Calculated properties

At the DFT (LDA) level, MoSeS (No. 164) (+1.6% biaxial strain in the (0001) plane) (remark: doubtful: the gap is so narrow that the bands may be inverted) shows an electron effective mass of 0.57 m₀.
At the DFT-PBE level, TiSnS₂Se₂ (No. 156) (on the lattice of HfSnS2Se2) (remark: doubtful) shows an electron effective mass of 0.75 m₀.
At the DFT-r2SCAN level, Zn₂SSe (No. 156) shows an electron effective mass of 0.16 m₀.
At the DFT-PBEsol level, LiAgF₄ (No. 14) (+4.5% uniaxial strain along [100]) (remark: doubtful) shows an electron effective mass of 3.49 m₀.
At the DFT-PBEsol level, CdZnSe₂ (No. 156) (remark: doubtful: the differences between the cells may be largely numerical noise or rounding) shows an electron effective mass of 0.07 m₀.
According to DFT (LDA), HgZn3S4 (Cm) has an electron effective mass of 0.12 m₀.
At the DFT-PBE level, GeSi₂O₆ (No. 5) shows an electron effective mass of 0.55 m₀.
At the DFT-r2SCAN level, w-BN (No. 186) (-3% uniaxial strain along [0001]) shows an electron effective mass of 0.40 m₀.
At the PBE+D3(BJ) level, ZnSnO₃ (No. 161) (+2% biaxial strain in the (0001) plane) shows an electron effective mass of 0.17 m₀.
At the LDA (VWN) level, a freestanding sheet of Bi₂S₃ shows an electron effective mass of 0.24 m₀.
According to DFT (LDA), Rb₄Ca₃CdCl₁₂ (No. 229) (-0.75% uniaxial strain along [001]) has an electron effective mass of 0.45 m₀.
At the DFT-PBE level, Hf₄SnGeSi₂O₁₆ (No. 115) (+1.5% biaxial strain in the (001) plane) shows an electron effective mass of 0.68 m₀.
According to DFT-PBE, SnGe₂O₆ (No. 21) has an electron effective mass of 0.37 m₀.
According to DFT-PBE, Sr₂MgTeO₆ (No. 12) has an electron effective mass of 0.44 m₀.
At the DFT-PBE level, BaSrTi₂O₆ (No. 38) (+0.75% uniaxial strain along [001]) shows an electron effective mass of 0.65 m₀.
According to DFT-PBEsol, HfMoO₅ (No. 8) (Cm order with 71% unlike pairs) (remark: doubtful) has an electron effective mass of 2.21 m₀.
At the GLLB-SC level, GaAl₂InO₆ (No. 146) (+0.75% shear strain between [1-100] and [0001]) (remark: doubtful: the differences between the cells may be largely numerical noise or rounding) shows an electron effective mass of 0.35 m₀.
At the DFT-PBEsol level, fergusonite YNbO₄ (No. 15) (+2.25% uniaxial strain along [001], other dimensions held) (remark: doubtful) shows an electron effective mass of 1.29 m₀.
At the DFT-PBEsol level, ScInN₂ (No. 129) shows an electron effective mass of 0.31 m₀.
According to rev-vdW-DF2, SiMoN₂Cl₄ (No. 38) has an electron effective mass of 1.22 m₀.
According to WC, Ba2ZnWO6 (Fm-3m) (+2.4% uniaxial strain along [110]) (remark: doubtful) has an electron effective mass of 1.40 m₀.
At the DFT-PBEsol level, Y2InN3 (P-3m1) shows an electron effective mass of 0.42 m₀.
According to PBE+D3(BJ), SnZnO₂ (No. 11) has an electron effective mass of 0.40 m₀.
According to optB88-vdW, Al4Se3S (P3m1) has an electron effective mass of 0.50 m₀.
According to DFT-PBEsol, 4H-GeC (+1% biaxial strain in the (0001) plane) has an electron effective mass of 0.35 m₀.
According to GLLB-SC, a sheet of Ge2S3Se (remark: doubtful) has an electron effective mass of 0.29 m₀.
At the DFT-PBEsol level, a sheet of PbSe (-0.5% uniaxial strain in its plane, at right angles to a shortest lattice vector) shows an electron effective mass of 0.11 m₀.
According to DFT-PBE, RbInS₂ (No. 122) has an electron effective mass of 0.33 m₀.
At the r2SCAN+D3(BJ) level, WMo₃S₄Se₄ (No. 156) (+1% biaxial strain in the (0001) plane) shows an electron effective mass of 0.57 m₀.
According to DFT-PBEsol, YAlN₂ (No. 156) has an electron effective mass of 0.30 m₀.
At the DFT-PBEsol level, InGa₂P₂As (No. 119) shows an electron effective mass of 0.06 m₀.
At the DFT-r2SCAN level, wurtzite AlN (P63mc) (+3.6% shear strain between [0001] and [11-20]) shows an electron effective mass of 0.31 m₀.